{"formula": "Ni₅Sn", "sg": "P-62m, hexagonal", "xc": "r²SCAN", "remark": "doubtful", "VRH shear modulus G [GPa]": 67.55, "Young's modulus (Voigt–Reuss–Hill average) [GPa]": 181.1, "elastic stiffness coefficient c11 [GPa]": 284.2, "elastic stiffness coefficient c12 [GPa]": 149.9, "elastic stiffness coefficient c13 [GPa]": 132.3, "elastic stiffness coefficient c33 [GPa]": 303.9}
{"formula": "AlAsIn₃P₃", "sg": "Pmm2, orthorhombic", "case": "on the lattice of Ga3AlP3As", "xc": "PET-MAD-S 1.6 (machine-learned potential)", "VRH shear modulus G [GPa]": 25.02, "Young's modulus (Voigt–Reuss–Hill average) [GPa]": 70.96, "Voigt-Reuss-Hill Poisson ratio ν_VRH": 0.418, "longitudinal sound speed in the polycrystalline material [km s⁻¹]": 5.759, "polycrystalline transverse sound velocity [km s⁻¹]": 2.162, "θ_D from elastic constants [K]": 265.1}
{"formula": "LaLiPd", "sg": "P-62m, hexagonal", "xc": "PET-OMat-S (machine-learned potential)", "VRH shear modulus G [GPa]": 19.02, "Young's modulus (Voigt–Reuss–Hill average) [GPa]": 50.38, "elastic stiffness coefficient c11 [GPa]": 65.11, "elastic stiffness coefficient c12 [GPa]": 32.03, "elastic stiffness coefficient c13 [GPa]": 39.83, "elastic stiffness coefficient c33 [GPa]": 83.96}
{"formula": "As₃SnV₁₂", "sg": "Fm-3, cubic", "xc": "PET-MAD-S 1.6 (machine-learned potential)", "VRH shear modulus G [GPa]": 93.19, "Young's modulus (Voigt–Reuss–Hill average) [GPa]": 239.5, "elastic stiffness coefficient c11 [GPa]": 352.4, "elastic stiffness coefficient c12 [GPa]": 102.1, "elastic stiffness coefficient c44 [GPa]": 76.39, "Voigt-Reuss-Hill Poisson ratio ν_VRH": 0.285}
{"formula": "GeMgS₂", "sg": "P4/mmm, tetragonal", "xc": "PET-MAD-S 1.6 (machine-learned potential)", "VRH shear modulus G [GPa]": 44.96, "Young's modulus (Voigt–Reuss–Hill average) [GPa]": 111.0, "elastic stiffness coefficient c11 [GPa]": 125.5, "elastic stiffness coefficient c12 [GPa]": 55.23, "elastic stiffness coefficient c13 [GPa]": 28.43, "elastic stiffness coefficient c33 [GPa]": 151.3}
{"formula": "Mg5RhCu", "sg": "P4/mmm", "case": "on the lattice of Mg5RhAg", "xc": "PET-OMAD-S (machine-learned potential)", "VRH shear modulus G [GPa]": 23.13, "Young's modulus (Voigt–Reuss–Hill average) [GPa]": 59.78, "elastic stiffness coefficient c11 [GPa]": 87.75, "elastic stiffness coefficient c12 [GPa]": 19.51, "elastic stiffness coefficient c13 [GPa]": 40.89, "elastic stiffness coefficient c33 [GPa]": 55.86}
{"formula": "CaLa₂Se₃", "sg": "P-3m1, trigonal", "xc": "SevenNet-0 (machine-learned potential)", "VRH shear modulus G [GPa]": 20.59, "Young's modulus (Voigt–Reuss–Hill average) [GPa]": 55.29, "elastic stiffness coefficient c11 [GPa]": 84.59, "elastic stiffness coefficient c12 [GPa]": 38.35, "elastic stiffness coefficient c13 [GPa]": 52.24, "elastic stiffness coefficient c33 [GPa]": 73.54}
{"formula": "Ar", "sg": "Fm-3m", "case": "at 4 GPa", "xc": "rVV10", "VRH shear modulus G [GPa]": 10.00, "Young's modulus (Voigt–Reuss–Hill average) [GPa]": 26.65, "elastic stiffness coefficient c11 [GPa]": 33.41, "elastic stiffness coefficient c12 [GPa]": 23.11, "elastic stiffness coefficient c44 [GPa]": 15.55, "measured": "Ar (solid, Fm-3m) at ambient pressure: shear modulus 1 GPa (76.8 K, Hill average of single-crystal elastic constants), Young's modulus 3.5 GPa (0 K)"}
{"formula": "InPd₅Zr", "sg": "P4/mmm, tetragonal", "xc": "MACE-MPA-0 (machine-learned potential)", "VRH shear modulus G [GPa]": 45.75, "Young's modulus (Voigt–Reuss–Hill average) [GPa]": 121.4, "elastic stiffness coefficient c11 [GPa]": 168.1, "elastic stiffness coefficient c12 [GPa]": 108.5, "elastic stiffness coefficient c13 [GPa]": 93.81, "elastic stiffness coefficient c33 [GPa]": 137.0}
{"formula": "Hg₂Mg₂S₃Te", "sg": "R3m, rhombohedral", "xc": "MACE-MPA-0+D3(BJ) (machine-learned potential)", "VRH shear modulus G [GPa]": 12.72, "Young's modulus (Voigt–Reuss–Hill average) [GPa]": 35.03, "elastic stiffness coefficient c11 [GPa]": 72.33, "elastic stiffness coefficient c12 [GPa]": 38.88, "elastic stiffness coefficient c13 [GPa]": 32.39, "elastic stiffness coefficient c33 [GPa]": 73.63}
{"formula": "CdCr₂O₆Sn", "sg": "R3, rhombohedral", "xc": "r²SCAN", "VRH shear modulus G [GPa]": 88.35, "Young's modulus (Voigt–Reuss–Hill average) [GPa]": 229.7, "elastic stiffness coefficient c11 [GPa]": 341.8, "elastic stiffness coefficient c12 [GPa]": 163.5, "elastic stiffness coefficient c13 [GPa]": 126.9, "elastic stiffness coefficient c33 [GPa]": 243.4}
{"formula": "V6MoFe", "sg": "P4/mmm", "xc": "PET-OMat-S (machine-learned potential)", "VRH shear modulus G [GPa]": 47.28, "Young's modulus (Voigt–Reuss–Hill average) [GPa]": 131.4, "elastic stiffness coefficient c11 [GPa]": 255.6, "elastic stiffness coefficient c12 [GPa]": 198.3, "elastic stiffness coefficient c13 [GPa]": 138.5, "elastic stiffness coefficient c33 [GPa]": 318.1}
{"formula": "As₇Ga₂In₅", "sg": "R3m, rhombohedral", "xc": "SG4", "VRH shear modulus G [GPa]": 27.32, "Young's modulus (Voigt–Reuss–Hill average) [GPa]": 70.98, "elastic stiffness coefficient c11 [GPa]": 99.19, "elastic stiffness coefficient c12 [GPa]": 40.46, "elastic stiffness coefficient c13 [GPa]": 34.91, "elastic stiffness coefficient c33 [GPa]": 111.1}
{"formula": "BaGaPd₂", "sg": "Pmmn, orthorhombic", "xc": "SevenNet-l3i5 (machine-learned potential)", "VRH shear modulus G [GPa]": 15.26, "Young's modulus (Voigt–Reuss–Hill average) [GPa]": 41.63, "Voigt-Reuss-Hill Poisson ratio ν_VRH": 0.364, "longitudinal sound speed in the polycrystalline material [km s⁻¹]": 3.168, "polycrystalline transverse sound velocity [km s⁻¹]": 1.464, "θ_D from elastic constants [K]": 169.1}
{"formula": "GeMg₂Te₄", "sg": "I-42m, tetragonal", "case": "on the lattice of Mg2SiTe4", "xc": "PBEsol", "VRH shear modulus G [GPa]": 7.47, "Young's modulus (Voigt–Reuss–Hill average) [GPa]": 20.23, "elastic stiffness coefficient c11 [GPa]": 38.30, "elastic stiffness coefficient c12 [GPa]": 13.67, "elastic stiffness coefficient c13 [GPa]": 21.38}
{"formula": "IrLi₄O₄", "sg": "I4/m, tetragonal", "xc": "HSE06", "remark": "not the ground state", "VRH shear modulus G [GPa]": 31.48, "Young's modulus (Voigt–Reuss–Hill average) [GPa]": 81.88, "elastic stiffness coefficient c11 [GPa]": 93.64, "elastic stiffness coefficient c12 [GPa]": 47.60, "elastic stiffness coefficient c13 [GPa]": 58.02, "elastic stiffness coefficient c33 [GPa]": 105.1}